Calculated properties

Formula, Case, Method, Remark, Energy change on moving the solute from a substitutional site in bulk TiSi2 to the segregation site [eV]
Cl substituting for Si at the metastable form of the coincidence interface of C54 TiSi2(001) with N-terminated TiN(111), "substituting on the most compressed Si site, one solute atom per 1.38 nm², matched at 7:19 surface cells, rotated by 4.2°, TiN strained by -3.1% and -3.6%, with a the shortest axis and c the longest", r2SCAN, "not checked against measurements; an idealized interface, with no sites tried inside the TiN; the clean interface may be only metastable; the solute relaxes over 1 Å off that site", -0.31